Calculated properties

Task: estimate the rev-vdW-DF2 result for an overlayer of CH₃O on Si-terminated HfSi(210) (b < c < a setting) (1.07 nm² cell).
Answer: work function (0.9 per nm²) 4.18 eV, mean Bader charge per adsorbate (0.9 per nm²) -0.57 e, work function (1.9 per nm²) 3.99 eV, mean Bader charge per adsorbate (1.9 per nm²) -0.58 e, work function (3.7 per nm²) 3.84 eV and mean Bader charge per adsorbate (3.7 per nm²) -0.59 e

Q: What does GGA-PBEsol give for the band of the O-H stretch of weakly hydrogen-bonded OH bonded to Si (the lower in wavenumber of 2 such; one mode per cell) at the reacting site before the step Hf-O-H* + ZrCl4 → Hf-O-ZrCl3* + HCl (earlier: HfCl4 binds at O-H and loses Cl as HCl, then H2O replaces the grafted group's Cl with OH, releasing HCl (three times)) on α-cristobalite SiO2(101) with 4.9 single silanols per nm² (1.6 nm² cell)?
A: The mean length of the stretching bonds is 0.985 Å.

Q: What does GGA-PBEsol give for rutile-type TiO₂ with 1 Zr substituted for Ti per 8 formula units ((101) film clamped to the lattice of MoO2, space group P1, the ideal rutile cell's axes, single domain at 0 K and fixed strain) (remark: the same calculation in r2SCAN+rVV10 missed its lab check; for one orientation of the dopants; the cell is polar, so this may be a frozen ferroelectric's response; undoped rutile TiO2 comes out much too soft)?
A: The permittivity between fields of ±1 MV/cm (normal to the film) is 150, the polarization induced by 1 MV/cm (normal to the film, in the stiffer sense) is 12.40 μC/cm² and the energy density stored at 1 MV/cm (normal to the film, in the stiffer sense) is 5.95 J/cm³.

Q: What does r²SCAN give for Rh on Ti's site at the top of the slip by 1/3[-12-10] on (10-10) in hexagonal titanium [#194] (remark: this method probably overstates the magnetism)?
A: The distance from Rh to its nearest atom (on the site nearest the fault plane) is 2.414 Å and the distance from Rh to its nearest atom (far from the fault) is 2.786 Å.

Task: estimate the PBE0-D3(BJ) result for the gas-phase reaction SiMe(NMe2)3 + HF → SiMeF(NMe2)2 + HNMe2 (remark: not checked against measurements).
Answer: reaction enthalpy at 298 K -88.8 kJ/mol and reaction entropy at 298 K and 1 bar 37 J/(mol K)

Q: What does DFT-LDA give for (Li, Zr) co-doped layered hexagonal GaN with 4.17% Li and 8.33% Zr on the cation sites, layers held flat (stress-free, one quasi-random Ga42Zr4Li2N48 cell) (remark: not checked against measurements)?
A: The energy relative to the wurtzite phase is 354.4 meV per formula unit.

Task: estimate the rev-vdW-DF2 result for Ru substituting for W in free-standing monolayer 2H-WSe₂ (remark: not checked against measurements).
Answer: formation energy when neutral (from hcp Ru and bcc W) 1.98 eV

Task: estimate the rev-vdW-DF2 result for the dissociation step *CH₂NH₂ → *CH₂ + *NH₂ on the (0001) facet of Co (remark: not checked against measurements).
Answer: reaction energy (each species adsorbed separately) -0.16 eV